DFT results

formula & symmetry & functional & result \\
\hline
Ni$_2$Pt$_9$Ag & P4/mmm, No. 123 & r2SCAN + SOC & m$_L$(Ni) with spins along the c direction 0.024 Bohr magnetons; m$_{orb}$(Ni) for M ∥ a 0.019 Bohr magnetons \\
HfCrB$_4$ & Cmmm, No. 65 & r2SCAN + SOC & m$_{orb}$(Cr) for M ∥ a 0.003 Bohr magnetons; m$_L$(Cr) with spins along the c direction 0.010 Bohr magnetons \\
Ni$_3$IrCu$_2$ & Fddd, No. 70 & r2SCAN + SOC & m$_L$(Ir) with spins along the c direction 0.126 Bohr magnetons; orbital moment μ$_L$ of Ir for b-axis magnetisation 0.124 Bohr magnetons \\
MnPd9In2 & P4/mmm & r2SCAN + SOC & m$_L$(Mn) with spins along the c direction 0.016 Bohr magnetons; m$_{orb}$(Mn) for M ∥ a 0.015 Bohr magnetons \\
MnRu$_2$ & Cmcm, No. 63 & r2SCAN + SOC & m$_{orb}$(Mn) for M ∥ [1 −0.20 0] 0.027 Bohr magnetons; m$_L$(Mn) with spins along the c direction 0.025 Bohr magnetons \\
TaMnNi14 & P4/mmm & r2SCAN + SOC & m$_L$(Ta) with spins along the c direction 0.002 Bohr magnetons; m$_L$(Mn) with spins along the c direction 0.016 Bohr magnetons; m$_{orb}$(Ta) for M ∥ a 0.001 Bohr magnetons; m$_{orb}$(Mn) for M ∥ a 0.019 Bohr magnetons \\
YMnAl$_2$ & Cmcm, No. 63 & r2SCAN + SOC & m$_{orb}$(Y) for M ∥ a -0.007 Bohr magnetons; m$_{orb}$(Mn) for M ∥ a 0.013 Bohr magnetons; orbital moment μ$_L$ of Y for b-axis magnetisation -0.005 Bohr magnetons; orbital moment μ$_L$ of Mn for b-axis magnetisation 0.012 Bohr magnetons \\
CsRb$_2$CrF$_6$ & P-1, No. 2 & r2SCAN + SOC & m$_{orb}$(Cr) for M ∥ [1 −0.11 0.24] -0.025 Bohr magnetons; m$_{orb}$(Cr) for M ∥ [−0.40 1 −0.09] -0.025 Bohr magnetons \\
ZrFe$_2$CP & Cmcm, No. 63 & r2SCAN + SOC & m$_{orb}$(Fe) for M ∥ a 0.045 Bohr magnetons \\
Pd$_4$Pt & R-3m, No. 166 & r2SCAN + SOC & m$_L$(Pt) with spins along the c direction 0.080 Bohr magnetons; m$_{orb}$(Pt) for M ∥ a 0.131 Bohr magnetons \\
MnNi$_2$Pt$_8$ & C2/m, No. 12 & r2SCAN + SOC & m$_{orb}$(Mn) for M ∥ [−0.24 0 1] 0.032 Bohr magnetons; m$_{orb}$(Ni) for M ∥ [−0.24 0 1] 0.025 Bohr magnetons; orbital moment μ$_L$ of Mn for b-axis magnetisation 0.035 Bohr magnetons; orbital moment μ$_L$ of Ni for b-axis magnetisation 0.018 Bohr magnetons \\
CrGeS$_3$ & P2$_1$/m, No. 11 & r2SCAN + SOC & orbital moment μ$_L$ of Cr for b-axis magnetisation -0.016 Bohr magnetons; m$_{orb}$(Cr) for M ∥ [1 0 0.29] -0.015 Bohr magnetons \\
TiVMnN & I4mm, No. 107 & r2SCAN + SOC & m$_L$(Mn) with spins along the c direction 0.012 Bohr magnetons; m$_{orb}$(Mn) for M ∥ a 0.007 Bohr magnetons \\
YFeAl$_2$ & Cmcm, No. 63 & r2SCAN + SOC & orbital moment μ$_L$ of Y for b-axis magnetisation -0.007 Bohr magnetons; orbital moment μ$_L$ of Fe for b-axis magnetisation 0.067 Bohr magnetons; m$_{orb}$(Y) for M ∥ a -0.007 Bohr magnetons; m$_{orb}$(Fe) for M ∥ a 0.056 Bohr magnetons \\
Ni$_5$PdPt$_6$ & Cmmm, No. 65 & r2SCAN + SOC & m$_L$(Pd) with spins along the c direction 0.016 Bohr magnetons; m$_{orb}$(Pd) for M ∥ a -0.017 Bohr magnetons \\
Eu2(CN2)F2 & P-3m1 & r2SCAN + SOC & m$_L$(Eu) with spins along the c direction -0.026 Bohr magnetons; m$_{orb}$(Eu) for M ∥ a -0.028 Bohr magnetons \\
ZrCrAs & P-62m & r2SCAN + SOC & m$_L$(Zr) with spins along the c direction -0.010 Bohr magnetons; m$_L$(Cr) with spins along the c direction -0.010 Bohr magnetons; m$_{orb}$(Zr) for M ∥ a -0.011 Bohr magnetons; m$_{orb}$(Cr) for M ∥ a -0.008 Bohr magnetons \\
FeRh2 & Cmmm & r2SCAN + SOC & m$_{orb}$(Fe) for M ∥ a 0.065 Bohr magnetons; m$_L$(Fe) with spins along the c direction 0.061 Bohr magnetons \\
VMn$_2$Co$_5$ & I4/mmm, No. 139 & r2SCAN + SOC & m$_L$(V) with spins along the c direction -0.014 Bohr magnetons; m$_L$(Mn) with spins along the c direction 0.011 Bohr magnetons; m$_{orb}$(Mn) for M ∥ a 0.015 Bohr magnetons \\
TiCr$_3$Al$_2$C$_2$ & P3m1, No. 156 & r2SCAN + SOC & m$_{orb}$(Ti) for M ∥ [0.50 1 −0.28] 0.000 Bohr magnetons; m$_{orb}$(Ti) for M ∥ [0.50 1 0.13] -0.005 Bohr magnetons \\
rhombohedral RuNaF6 & R-3 & r2SCAN + SOC & m$_{orb}$(Ru) for M ∥ [−0.05 −0.05 1] -0.029 Bohr magnetons; m$_{orb}$(F) for M ∥ [−0.05 −0.05 1] 0.004 Bohr magnetons; m$_{orb}$(Ru) for M ∥ [−0.09 1 0] -0.030 Bohr magnetons; m$_{orb}$(F) for M ∥ [−0.09 1 0] 0.004 Bohr magnetons \\
Sc5Co2Cu & I4/mcm & r2SCAN + SOC & m$_L$(Co) with spins along the c direction 0.031 Bohr magnetons; m$_{orb}$(Co) for M ∥ a 0.030 Bohr magnetons \\
Mn3CoPt12 & P4/mmm & r2SCAN + SOC & m$_L$(Co) with spins along the c direction 0.063 Bohr magnetons; m$_{orb}$(Co) for M ∥ a 0.072 Bohr magnetons \\
Ti5Fe4Ni & P4/mmm & r2SCAN + SOC & m$_L$(Ni) with spins along the c direction 0.016 Bohr magnetons \\